Calculated properties

gaseous GeH2(iBu) (name: dihydrido(isobutyl)germanium) was studied in G0W0@ωB97X-D3(BJ)//ωB97X-D3(BJ) (remark: not checked against measurements), where its BE of occupied level 1 (levels counted from the highest, degeneracies grouped) equals 8.0 eV, its BE of occupied level 2 (levels counted from the highest, degeneracies grouped) equals 10.5 eV, its BE of occupied level 3 (levels counted from the highest, degeneracies grouped) equals 10.8 eV, its BE of occupied level 4 (levels counted from the highest, degeneracies grouped) equals 11.6 eV, its BE of occupied level 5 (levels counted from the highest, degeneracies grouped) equals 11.8 eV and its BE of occupied level 6 (levels counted from the highest, degeneracies grouped) equals 12.0 eV.